DFT results

Within r²SCAN, monoclinic PdPtSn in P2_1/m, no. 11 is found to have a formation energy of -0.48 eV per atom. Within r²SCAN+U, triclinic Ag6Cu3F14 in P1, no. 1 is found to have a formation energy of -1.46 eV per atom. Within r²SCAN+rVV10, orthorhombic C8N2F4 in P2_12_12_1, no. 19 is found to have a formation energy of -0.33 eV per atom. Within r²SCAN, Sc6BiP2Te3 in C2/m is found to have a formation energy of -1.40 eV per atom. trigonal Tl2GeAs2Te6 in P-3, no. 147 was studied in r²SCAN+rVV10, where its formation energy equals -0.06 eV per atom. cubic Fr2ThBr6 in Fm-3m, no. 225 was studied in r²SCAN+rVV10, where its formation energy equals -2.06 eV per atom. tetragonal Y2Ir3PdGa4 in P-4m2, no. 115 was studied in r²SCAN, where its formation energy equals -0.82 eV per atom. Within r²SCAN, Hf6Al6N in Fd-3m is found to have a formation energy of -0.70 eV per atom. Within r²SCAN, orthorhombic CaRuIn4 in Pmma, no. 51 is found to have a formation energy of -0.34 eV per atom. Within r²SCAN, orthorhombic La2NiSn in Pnma, no. 62 is found to have a formation energy of -0.67 eV per atom. Within r²SCAN, orthorhombic SrMnZr2N4 in Cmcm, no. 63 is found to have a formation energy of -1.45 eV per atom. rhombohedral Na2LiIrBr6 in R3, no. 146 was studied in r²SCAN+rVV10, where its formation energy equals -1.17 eV per atom.